Calculations on chalcopyrite ZnSiAs₂ with HSE06@PBE yield a calculated bandgap energy of 1.75 eV. When it is measured, the band gap is 1.74 eV.
Calculations on AgHgSbS₃ [#9] with r2SCAN yield a ⟨d_NN⟩ (Sb site, 3-fold coordination) of 2.490 angstrom.
With r2SCAN, we obtain for RePtNiGa intermetallic [#216] (remark: not the ground state) a net magnetization of 0.46 μB per atom.
Calculations on Ti₂AlC MAX phase [#194] (under 9 GPa) with PBEsol yield a density of states within about 0.2 eV of the Fermi energy of 0.344 states/eV per atom.